Computed values

compound & functional & work of separation [J/m²] & shortest distance across [Å] & interface dipole [eV] \\
\hline
Fm$\bar{3}$m Xe(110) with a F$\bar{4}$3m GaSb(110) overlayer & r²SCAN+rVV10 & 0.191 & 3.70 & 0.391 \\